Simulation summary

DFT-LDA run on ZrP (Fm-3m), at 7.5 GPa finished: mean density of states in a window of roughly ±0.2 eV centred on EF = 0.422 states/eV per atom, mean Fermi velocity ⟨vF⟩ = 8.291 10⁵ m/s
WC run on NbWMoS6, 2D sheet finished: mean density of states in a window of roughly ±0.2 eV centred on EF = 0.361 states/eV per atom
r2SCAN meta-GGA run on W4GeC3 (P-43m) finished: mean density of states in a window of roughly ±0.2 eV centred on EF = 0.403 states/eV per atom
PBE+D3(BJ) run on Sn2S2SeTe (P3m1), -2% biaxial strain in the (0001) plane finished: mean density of states in a window of roughly ±0.2 eV centred on EF = 0.253 states/eV per atom, strain energy Es = 7.283 meV per atom, mean in-plane stress σ∥ (positive = tensile) = -2.299 GPa
GGA-PBEsol run on hexagonal HfTaN2 (P-6m2, no. 187) finished: mean density of states in a window of roughly ±0.2 eV centred on EF = 0.320 states/eV per atom, mean Fermi velocity ⟨vF⟩ = 4.978 10⁵ m/s
GGA-PBEsol run on CoAl3 (Pm-3m), +2.4% uniaxial strain along [111], other dimensions held finished: mean density of states in a window of roughly ±0.2 eV centred on EF = 0.391 states/eV per atom, mean Fermi velocity ⟨vF⟩ = 5.368 10⁵ m/s, strain energy Es = 4.834 meV per atom, applied uniaxial stress (σ > 0 for tension) = 4.701 GPa
r2SCAN meta-GGA run on tetragonal Ba2NbSnO6 (P4/mmm, no. 123) finished: mean density of states in a window of roughly ±0.2 eV centred on EF = 0.375 states/eV per atom
GGA-PBEsol run on tetragonal CdScGaC2 (P-4m2, no. 115) (remark: doubtful) finished: mean density of states in a window of roughly ±0.2 eV centred on EF = 0.057 states/eV per atom